As measured, InSe (γ, R3m) has a band gap of 1.26 eV (single crystal, 300 K, direct). CsCl-type InSe was studied in HSE12s, where its calculated bandgap energy equals 0.00 eV.
Within PET-MAD-S 1.6 (machine-learned potential), CsBrF2 (R-3m) is found to have a V/N of 30.8 Å³/atom.
Within HSE06+D3(BJ), S5TeVW2 (P3m1, #156) (on the lattice of W2ZrS5Te) is found to have a N(E) within ~0.2 eV of EF of 0.061 states/eV per atom, a spin polarization ratio near the Fermi energy of 53.32 % and a largest local magnetic moment (spin contribution) of 1.218 μ_B.
CB4Cl6O (R3m) (at 0.5 GPa) was studied in HSE06+D3, where its calculated bandgap energy equals 5.37 eV.
Au3In2Pd3 (Pmmm, #47) was studied in DFT-r2SCAN (remark: doubtful: two programs disagree under PBEsol), where its 193 nm refractive index equals 1.443.
B19 MoRh (Pmma) (+2.4% uniaxial strain along [100]) was studied in DFT-PBEsol, where its N(E) within ~0.2 eV of EF equals 0.773 states/eV per atom, its mean Fermi speed equals 5.232 10⁵ m/s, its strain-induced change in total energy equals 11.57 meV atom⁻¹ and its σ (uniaxial, tension positive) equals 10.53 GPa.
Al6In2Mn (P-62c, #190) was studied in SevenNet-l3i5 (machine-learned potential), where its V/N equals 18.6 Å³/atom.
Si2VZr2 (P4/mbm, #127) was studied in PET-OMAD-S (machine-learned potential), where its formation enthalpy equals -0.84 eV per atom.
Within DFT-PBEsol, Cd2MgTe6Zn3 (Cm, #8) is found to have a calculated minimum direct energy gap of 0.921 eV.
Experimentally, ZnO (P63mc) has a band gap of 3.4 eV (0 K). Within TPSSh, wurtzite ZnO (P63mc) is found to have a calculated minimum direct energy gap of 1.720 eV.
Within DFT-r2SCAN, In5Ga2PSb6 (R3m) (+2% biaxial strain in the (0001) plane) is found to have a strain-induced change in total energy of 7.677 meV atom⁻¹ and an average in-plane stress (tensile positive) of 1.885 GPa.
Within DFT (LDA), Li2SnZn (F-43m, #216) is found to have a N(E) within ~0.2 eV of EF of 0.083 states/eV per atom.
Within N12, As2AuBa2Li (P-6m2, #187) is found to have a formation enthalpy of -0.80 eV per atom.
BaCdLaSrTe4 (Imma, #74) (Imma order with 50% unlike pairs) was studied in SG4 (remark: doubtful: it includes the strain energy of another functional's geometry), where its configurational energy (P2/m ordering taken as zero) equals 1.631 meV atom⁻¹.
NaAu5Zn (I-4m2) was studied in BLYP (remark: doubtful: the k-mesh, or the interpolation on it, may be too coarse), where its N(E) within ~0.2 eV of EF equals 0.259 states/eV per atom.
NpOs2Si2 (I4/mmm, #139) was studied in DFT-PBEsol, where its unit cell dimension a equals 4.108 Å, its unit cell dimension c equals 9.620 Å, its theoretical density equals 13.78 g cm⁻³ and its average nearest-neighbour interatomic distance equals 2.536 Å.
Within DFT-r2SCAN, PbPtSr (P6_3/mmc, #194) is found to have a N(E) within ~0.2 eV of EF of 0.462 states/eV per atom and a relative total energy (P213 phase taken as zero) of -5.81 meV atom⁻¹.
CsNbO4Rb2 (I-42m, #121) was studied in PET-OMat-S+D3(BJ) (machine-learned potential) (remark: doubtful: it relaxed to a cell whose proportions differ from the given one's by over 8%), where its V/N equals 24.9 Å³/atom.
Within mBEEF, MnZn12 (Im-3) is found to have a N(E) within ~0.4 eV of EF of 0.356 states/eV per atom, a spin polarization ratio near the Fermi energy of -11.38 % and a largest local magnetic moment (spin contribution) of 3.616 μ_B.
Within optB88-vdW, LiTaOsSn (F-43m) is found to have a bulk modulus of 176 GPa.
NiO6SrTaY (F-43m, #216) was studied in DFT-PBEsol (remark: doubtful), where its harmonic mean of the directional hole effective masses equals 0.755 m0.
V3GaC (Pm-3m) was studied in DFT-r2SCAN, where its net spin moment equals 0.62 Bohr magnetons per atom.
Within SCAN, FGeH3 (P2_1/c, #14) (remark: doubtful: it includes the strain energy of another functional's geometry) is found to have a formation enthalpy of -0.56 eV per atom.
Within DFT-PBEsol, Mg2MnSe3 (Imm2, #44) (at 1 GPa) (remark: doubtful) is found to have a harmonic mean of the directional hole effective masses of 0.442 m0.
Within DFT-HSE06, Ca2F2Se (P-3m1, #164) is found to have a V/N of 18.6 Å³/atom.
Within DFT-r2SCAN, CsF5KMoO (Imm2, #44) (+2% biaxial strain in the (010) plane, other dimensions held) is found to have a net spin moment of 0.11 Bohr magnetons per atom.
Within DFT-HSE06, Ag4La5Sn (P4/mmm, #123) (+2.25% shear strain between [110] and [001]) is found to have a N(E) within ~0.2 eV of EF of 0.752 states/eV per atom.
Within DFT-PBEsol, Hf8Pt (I4/mmm) is found to have a N(E) within ~0.2 eV of EF of 1.307 states/eV per atom.
Within DFT-PBEsol, AlInNa2Se4 (I-4, #82) (remark: without LO-TO splitting) is found to have a highest Γ-point phonon frequency of 364 cm^-1.
Within vdW-DF3-opt1, Ga2B2NAs3 (Amm2) is found to have a V/N of 15.3 Å³/atom.
Within mBEEF, Yb2NiPdSb2 (P-4m2) (remark: doubtful) is found to have a formation enthalpy of -0.89 eV per atom.
HoY2O4I (P4/mmm) was studied in mBEEF (remark: doubtful: it includes the strain energy of another functional's geometry), where its formation enthalpy equals -3.43 eV per atom.